ωB97M-V/SMD//B3LYP-D4 run on aqueous Ga-As scission with HF as the etching species (GaCl2(H2O)-AsH2 cluster for GaAs), 1 M etchant, 3 more waters treated explicitly, bond from the metal to the incoming group forms first (remark: this method missed its lab check; includes the metal's uptake of water; the metal may hold too few waters) finished: ΔG_RC relative to isolated reactants (T = 25 °C) = 6.6 kJ mol⁻¹, relative Gibbs energy of TS1 (Ga-F bond forming and H transfer, 25 °C, separated reactants taken as zero) = 28.1 kJ mol⁻¹, ΔG of the first intermediate (bond unbroken, new non-aqua ligand on the metal) vs. separated reactants at 25 °C = 3.7 kJ mol⁻¹, relative free energy of the second transition structure (H transfer) at 25 °C, with the sum of the isolated reactants set to zero = 50.1 kJ mol⁻¹, Gibbs free energy of the second intermediate (bond intact, new non-water ligand on the metal) relative to the separated reactants at 25 °C = 9.1 kJ mol⁻¹, Gibbs free energy change from the separated reactants to the product complex at 25 °C = -9.9 kJ mol⁻¹
RPBE//rev-vdW-DF2 run on the reaction Ru(CH3)* → Ru* + CH3* on Ru(0001) (remark: this method puts whole depositions too far uphill) finished: reaction energy relative to isolated adsorbed species, without coadsorbate interactions = 0.27 eV